Q: What does PBEsol give for LaCoO3 (space group R-3c)?
A: The unit cell dimension a is 5.403 Å and the c-axis lattice parameter is 12.82 Å.
Experiment gives LaCoO3 (R-3c) a = 5.444, c = 13.096 Å (trigonal perovskite).

Q: What does r²SCAN give for a freestanding sheet of MoSSe?
A: The unit cell dimension a is 3.251 Å, the b lattice parameter is 5.624 Å, the avg. NN distance r_NN is 2.445 Å, the vertical distance between the top and bottom atoms is 3.345 Å and the average distance from S to its 3 nearest neighbors is 2.409 Å.

Task: estimate the PBE result for Ga replacing Ge (Ga_{Ge}) in hexagonal Zr₅Ge₃ (space group #193) (Ga doping level: 8.33%).
Answer: unit cell dimension a 8.089 Å, c-axis lattice parameter 5.629 Å, doped-site bond distance d_avg, averaged over the 11 nearest neighbours 2.970 Å and volume change per atom 0.212 %

Q: What does r²SCAN give for P replacing S (P_{S}) in rhombohedral KYS₂ (space group #166) (1 out of 26)?
A: The unit cell dimension a is 4.043 Å, the c-axis lattice parameter is 22.03 Å, the doped-site bond distance d_avg, averaged over the 3 nearest neighbours is 2.832 Å and the volume change per atom is 0.363 %.

Q: What does PBEsol give for Zn substituting for Ag in β-AgI (space group P63mc) (5.56% Zn)?
A: The unit cell dimension a is 4.564 Å, the c-axis lattice parameter is 7.471 Å, the doped-site bond distance d_avg, averaged over the 4 nearest neighbours is 2.826 Å and the volume change per atom is 0.505 %.

Task: estimate the PBEsol result for monoclinic Ti₂SiGe (space group #6).
Answer: unit cell dimension a 7.523 Å, b lattice parameter 3.623 Å and c-axis lattice parameter 8.804 Å

Task: estimate the PBE result for orthorhombic Sn₂SSe (space group #31).
Answer: unit cell dimension a 4.104 Å, b lattice parameter 11.62 Å, c-axis lattice parameter 4.527 Å, mass density 5.358 g/cm3, avg. NN distance r_NN 2.714 Å and shortest interatomic contact 2.640 Å

Task: estimate the PBE result for alpha-quartz germanium oxide (space group #154).
Answer: unit cell dimension a 5.089 Å, c-axis lattice parameter 5.766 Å, mass density 4.031 g/cm3, avg. NN distance r_NN 1.766 Å and shortest interatomic contact 1.766 Å
As measured, GeO2 (P3221) has a = 4.987, c = 5.652 Å (α-quartz type, 299 K) and a density of 4.25 g/cm³ (hexagonal, 298 K).